Simulation summary

When W<sub>2</sub>Co<sub>6</sub>Al<sub>3</sub>Cu (I4mm) is calculated with PET-OMat-S (machine-learned potential), the shear modulus (Hill average) is 106.9 GPa, the Young's modulus (Hill average) is 272.6 GPa, the highest zone-centre vibration of the computed cell is 405.1 cm⁻¹, the energy of mixing from WCo3Al2 and WCo3Cu2 in the P4/mmm structure is -1.386 meV/atom, the Poisson's ratio (Hill average) is 0.275 and the longitudinal speed of sound in a polycrystal is 5.882 km/s.

When CsGeTlCl<sub>6</sub> (P312) is calculated with DFT (PBEsol), the shear modulus (Hill average) is 2.73 GPa, the Young's modulus (Hill average) is 7.67 GPa, the elastic constant C11 is 20.75 GPa, the elastic constant C12 is 16.72 GPa and the elastic constant C13 is 10.22 GPa.

We ran PET-MAD-S 1.6 (machine-learned potential) on NbWC (P3m1) and found that its shear modulus (Hill average) is 109.9 GPa, its Young's modulus (Hill average) is 289.1 GPa, its elastic constant C11 is 425.1 GPa, its elastic constant C12 is 161.6 GPa, its elastic constant C13 is 182.0 GPa and its elastic constant C33 is 446.6 GPa.

When AlPO<sub>4</sub> (Cmcm) is calculated with DFT (PBEsol), the shear modulus (Hill average) is 96.15 GPa, the Young's modulus (Hill average) is 230.4 GPa, the Poisson's ratio (Hill average) is 0.198, the longitudinal speed of sound in a polycrystal is 8.571 km/s and the transverse speed of sound in a polycrystal is 5.259 km/s. Experiment gives AlPO4 (α-quartz type, P3121) a shear modulus of 33.02 GPa (298 K, Hill average from single-crystal constants, ultrasonic pulse), a Poisson's ratio of 0.09 (298 K, Hill average from single-crystal constants, ultrasonic pulse), a longitudinal speed of sound of 5.29 km/s (298 K, Hill average from single-crystal constants, ultrasonic pulse) and a transverse speed of sound of 3.55 km/s (298 K, Hill average from single-crystal constants, ultrasonic pulse).

We ran PET-OMat-S (machine-learned potential) on Ru<sub>2</sub>PtGa<sub>4</sub> (I4/mmm) and found that its shear modulus (Hill average) is 57.16 GPa, its Young's modulus (Hill average) is 152.0 GPa, its elastic constant C11 is 208.8 GPa, its elastic constant C12 is 116.4 GPa, its elastic constant C13 is 119.9 GPa and its elastic constant C33 is 210.8 GPa.

We ran DFT (PBEsol) on Cu3Au-type Pd<sub>3</sub>Sn and found that its shear modulus (Hill average) is 67.19 GPa, its Young's modulus (Hill average) is 179.2 GPa, its elastic constant C11 is 245.6 GPa, its elastic constant C12 is 146.0 GPa, its elastic constant C44 is 82.12 GPa and its Poisson's ratio (Hill average) is 0.333.

When K<sub>2</sub>NaBi (F-43m) is calculated with DFT (PBEsol), the shear modulus (Hill average) is 7.34 GPa, the Young's modulus (Hill average) is 18.95 GPa, the elastic constant C11 is 21.24 GPa, the elastic constant C12 is 11.99 GPa, the elastic constant C44 is 10.02 GPa and the Poisson's ratio (Hill average) is 0.290.

We ran MACE-MPA-0 (machine-learned potential) on V<sub>3</sub>CN<sub>2</sub> (Amm2) and found that its shear modulus (Hill average) is 77.36 GPa, its Young's modulus (Hill average) is 210.6 GPa, its Poisson's ratio (Hill average) is 0.361, its longitudinal speed of sound in a polycrystal is 7.993 km/s, its transverse speed of sound in a polycrystal is 3.729 km/s and its elastic Debye temperature is 588.3 K.

We ran PET-OMat-S (machine-learned potential) on Rh<sub>7</sub>Al (Fm-3m) and found that its shear modulus (Hill average) is 122.3 GPa, its Young's modulus (Hill average) is 311.2 GPa, its elastic constant C11 is 340.0 GPa, its elastic constant C12 is 171.1 GPa, its elastic constant C44 is 156.9 GPa and its Poisson's ratio (Hill average) is 0.272.

We ran PET-MAD-S 1.6+D3(BJ) (machine-learned potential) on GaAlTe<sub>3</sub> (Cc) and found that its shear modulus (Hill average) is 19.39 GPa, its Young's modulus (Hill average) is 47.44 GPa, its highest zone-centre vibration of the computed cell is 354.0 cm⁻¹, its Poisson's ratio (Hill average) is 0.223, its longitudinal speed of sound in a polycrystal is 3.274 km/s and its transverse speed of sound in a polycrystal is 1.954 km/s.

When Ta<sub>2</sub>TiB<sub>6</sub> (P6/mmm) is calculated with SevenNet-0 (machine-learned potential), the shear modulus (Hill average) is 97.69 GPa, the Young's modulus (Hill average) is 265.1 GPa, the elastic constant C11 is 481.1 GPa, the elastic constant C12 is 285.9 GPa, the elastic constant C13 is 204.7 GPa and the elastic constant C33 is 441.5 GPa.

When In<sub>5</sub>AlAs<sub>6</sub> (R3) is calculated with DFT (PBEsol), the shear modulus (Hill average) is 27.41 GPa, the Young's modulus (Hill average) is 70.97 GPa, the elastic constant C11 is 97.13 GPa, the elastic constant C12 is 42.75 GPa, the elastic constant C13 is 31.14 GPa and the elastic constant C33 is 113.3 GPa.

When Hg2Zn3STe4 (R3m) is calculated with PET-MAD-S 1.6 (machine-learned potential), the shear modulus (Hill average) is 18.10 GPa, the Young's modulus (Hill average) is 47.98 GPa, the elastic constant C11 is 68.41 GPa, the elastic constant C12 is 31.66 GPa, the elastic constant C13 is 30.98 GPa and the elastic constant C33 is 92.19 GPa.

We ran BLYP+D3(BJ) on Cs<sub>2</sub>Na<sub>2</sub>HgP<sub>2</sub> (R-3m) and found that its shear modulus (Hill average) is 3.68 GPa, its Young's modulus (Hill average) is 10.26 GPa, its elastic constant C11 is 26.98 GPa, its elastic constant C12 is 9.59 GPa and its elastic constant C13 is 12.80 GPa.

When Sn<sub>5</sub>S<sub>2</sub>Se<sub>2</sub>Te (R3m) is calculated with PET-MAD-S 1.6 (machine-learned potential), the shear modulus (Hill average) is 16.21 GPa, the Young's modulus (Hill average) is 41.03 GPa, the elastic constant C11 is 71.44 GPa, the elastic constant C12 is 22.82 GPa, the elastic constant C13 is 22.98 GPa and the elastic constant C33 is 24.44 GPa.

When CaCdAl<sub>8</sub>O<sub>14</sub> (C2) is calculated with HSE06 hybrid DFT, the shear modulus (Hill average) is 50.26 GPa, the Young's modulus (Hill average) is 133.7 GPa, the highest zone-centre vibration of the computed cell is 933.9 cm⁻¹, the energy of mixing from CaAl4O7 and CdAl4O7 in the C2/c structure is 1.997 meV/atom, the Poisson's ratio (Hill average) is 0.330 and the longitudinal speed of sound in a polycrystal is 7.708 km/s.